We ran r²SCAN on the (11-20) surface of Sn2GeSeTe2 (P3m1) (6.4 Å film) and found that its mean nearest-neighbor separation is 2.712 angstrom, its z_max − z_min of the slab's atomic positions is 4.344 angstrom and its closest atom–atom distance is 2.528 angstrom.
When the (001) surface of Hf2TiN3 (Immm) (18.7 Å film) is calculated with GGA-PBEsol, the mean nearest-neighbor separation is 2.158 angstrom, the z_max − z_min of the slab's atomic positions is 17.00 angstrom and the closest atom–atom distance is 2.044 angstrom.
When Ti2 Zr1 (10-10) (P6/mmm) (8.1 Å film) is calculated with GGA-PBEsol, the mean nearest-neighbor separation is 2.707 angstrom, the z_max − z_min of the slab's atomic positions is 6.524 angstrom and the closest atom–atom distance is 2.573 angstrom.
We ran GGA-PBEsol on WC-type niobium mononitride (11-20) (4.4 Å film) and found that its mean nearest-neighbor separation is 2.099 angstrom, its z_max − z_min of the slab's atomic positions is 2.755 angstrom and its closest atom–atom distance is 2.055 angstrom.
When ordered PtGe0.5Si0.5 (100) (Pmn21) (3.6 Å film) is calculated with GGA-PBEsol, the mean nearest-neighbor separation is 2.433 angstrom, the z_max − z_min of the slab's atomic positions is 2.975 angstrom and the closest atom–atom distance is 2.395 angstrom.
We ran GGA-PBE on gallium(III) arsenide (110) (8.2 Å film) and found that its mean nearest-neighbor separation is 2.479 angstrom, its z_max − z_min of the slab's atomic positions is 6.636 angstrom and its closest atom–atom distance is 2.466 angstrom.
When C1 N1 Nb2 (100) (C2/m) (13.4 Å film) is calculated with GGA-PBE, the mean nearest-neighbor separation is 2.162 angstrom, the z_max − z_min of the slab's atomic positions is 11.43 angstrom and the closest atom–atom distance is 2.042 angstrom.
We ran GGA-PBE on a (010) film of Cu2 Ni1 (about 7 Å thick, with Ag for the outermost Cu) and found that its mean nearest-neighbor separation is 2.492 angstrom, its out-of-plane distance between the outermost atoms is 6.035 angstrom and its nearest-neighbour distance from a substitution site to the rest of the slab is 2.500 angstrom.
We ran GGA-PBE on Ni2 Sc2 Sn1 (100) (P4/mbm) (10.7 Å film) and found that its mean nearest-neighbor separation is 2.598 angstrom, its z_max − z_min of the slab's atomic positions is 9.150 angstrom and its closest atom–atom distance is 2.483 angstrom.
We ran GGA-PBEsol on CrB-type HfNi (001) (8.0 Å film) and found that its mean nearest-neighbor separation is 2.540 angstrom, its z_max − z_min of the slab's atomic positions is 5.899 angstrom and its closest atom–atom distance is 2.530 angstrom.
When the (11-20) surface of NbMoN2 (P3m1) (4.4 Å film) is calculated with GGA-PBE, the mean nearest-neighbor separation is 2.072 angstrom, the z_max − z_min of the slab's atomic positions is 2.809 angstrom and the closest atom–atom distance is 1.986 angstrom.
We ran GGA-PBEsol on Na2 Pt1 (10-10) (P63/mmc) (12.7 Å film) and found that its mean nearest-neighbor separation is 2.765 angstrom, its z_max − z_min of the slab's atomic positions is 14.76 angstrom and its closest atom–atom distance is 2.681 angstrom.
When ordered Si0.625Ge0.375 (P-43m) is calculated with GGA-PBEsol (remark: doubtful: the result may have an error that comes from the set-up or the analysis), the mean nearest-neighbor separation is 2.375 angstrom.
We ran GGA-PBEsol on ilmenite-type magnesium metagermanate (10-11) (R-3) (8.2 Å film) and found that its mean nearest-neighbor separation is 1.867 angstrom, its z_max − z_min of the slab's atomic positions is 7.784 angstrom and its closest atom–atom distance is 1.755 angstrom.
We ran GGA-PBE on ordered Sc0.6Al0.4N (100) (C2/m) (6.9 Å film) and found that its mean nearest-neighbor separation is 1.997 angstrom, its z_max − z_min of the slab's atomic positions is 6.303 angstrom and its closest atom–atom distance is 1.863 angstrom.
When a sheet of orthorhombic germanium monosulfide (3 layers) is calculated with rev-vdW-DF2, the mean nearest-neighbor separation is 2.443 angstrom, the out-of-plane distance between the outermost atoms is 13.19 angstrom and the mean layer spacing is 5.283 angstrom.
When the (001) surface of α-cristobalite SiO2 (P41212) (8.8 Å film) is calculated with GGA-PBE, the mean nearest-neighbor separation is 1.596 angstrom, the z_max − z_min of the slab's atomic positions is 8.123 angstrom and the closest atom–atom distance is 1.527 angstrom.
We ran GGA-PBEsol on the (010) surface of β-ZrSi (Cmcm) (9.9 Å film) and found that its mean nearest-neighbor separation is 2.641 angstrom, its z_max − z_min of the slab's atomic positions is 7.415 angstrom and its closest atom–atom distance is 2.603 angstrom.
When hcp cobalt (0001) (P63/mmc) (14.1 Å film) is calculated with GGA-PBE, the mean nearest-neighbor separation is 2.444 angstrom, the z_max − z_min of the slab's atomic positions is 12.00 angstrom and the closest atom–atom distance is 2.426 angstrom.
We ran GGA-PBEsol on the (110) surface of TiCo2Al (P4/mmm) (4.1 Å film) and found that its mean nearest-neighbor separation is 2.385 angstrom, its z_max − z_min of the slab's atomic positions is 2.368 angstrom and its closest atom–atom distance is 2.365 angstrom.
When lithium aluminum oxide (001) (P41212) (7.8 Å film) is calculated with GGA-PBEsol, the mean nearest-neighbor separation is 1.756 angstrom, the z_max − z_min of the slab's atomic positions is 6.423 angstrom and the closest atom–atom distance is 1.668 angstrom.
When h-zirconium ruthenium phosphide (10-10) (11.1 Å film) is calculated with GGA-PBEsol, the mean nearest-neighbor separation is 2.502 angstrom, the z_max − z_min of the slab's atomic positions is 9.867 angstrom and the closest atom–atom distance is 2.401 angstrom.
When Co2 Mo1 Ta3 (110) (Fmm2) (6.4 Å film) is calculated with GGA-PBE, the mean nearest-neighbor separation is 2.504 angstrom, the z_max − z_min of the slab's atomic positions is 5.134 angstrom and the closest atom–atom distance is 2.430 angstrom.
We ran GGA-PBEsol on Cu1 Ni1 (11-20) (P-6m2) (7.4 Å film) and found that its mean nearest-neighbor separation is 2.384 angstrom, its z_max − z_min of the slab's atomic positions is 6.122 angstrom and its closest atom–atom distance is 2.327 angstrom.
When the (001) surface of C49 TiSi2 (Cmcm) (5.4 Å film) is calculated with GGA-PBE, the mean nearest-neighbor separation is 2.488 angstrom, the z_max − z_min of the slab's atomic positions is 3.778 angstrom and the closest atom–atom distance is 2.373 angstrom.
We ran GGA-PBE on Ge1 Pd1 Pt1 Si1 (100) (Pmn21) (5.4 Å film) and found that its mean nearest-neighbor separation is 2.428 angstrom, its z_max − z_min of the slab's atomic positions is 3.579 angstrom and its closest atom–atom distance is 2.377 angstrom.
We ran GGA-PBE on the (11-20) surface of LiGaTe2 (R3m) (15.4 Å film) and found that its mean nearest-neighbor separation is 2.604 angstrom, its z_max − z_min of the slab's atomic positions is 14.56 angstrom and its closest atom–atom distance is 2.489 angstrom.
When L12 Fe3Ge (111) (4.2 Å film) is calculated with GGA-PBEsol, the mean nearest-neighbor separation is 2.449 angstrom, the z_max − z_min of the slab's atomic positions is 2.531 angstrom and the closest atom–atom distance is 2.411 angstrom.
We ran GGA-PBE on B2 CoFe (110) (Pm-3m) (10.1 Å film) and found that its mean nearest-neighbor separation is 2.424 angstrom, its z_max − z_min of the slab's atomic positions is 8.095 angstrom and its closest atom–atom distance is 2.363 angstrom.
We ran GGA-PBE on a (100) film of BaAl4 (about 9 Å thick, with Zn for the outermost Al) and found that its mean nearest-neighbor separation is 2.819 angstrom, its out-of-plane distance between the outermost atoms is 6.870 angstrom and its nearest-neighbour distance from a substitution site to the rest of the slab is 2.623 angstrom.
We ran PBE+D3(BJ) on a sheet of In1 Sb1 Se1 Te2 (R3m) (1 layer) and found that its mean nearest-neighbor separation is 2.929 angstrom, its out-of-plane distance between the outermost atoms is 6.823 angstrom and its lattice parameter a is 4.170 angstrom.
When Ge1 Sb2 Se4 (10-11) (R-3m) (10.6 Å film) is calculated with GGA-PBE, the mean nearest-neighbor separation is 2.664 angstrom, the z_max − z_min of the slab's atomic positions is 10.56 angstrom and the closest atom–atom distance is 2.472 angstrom.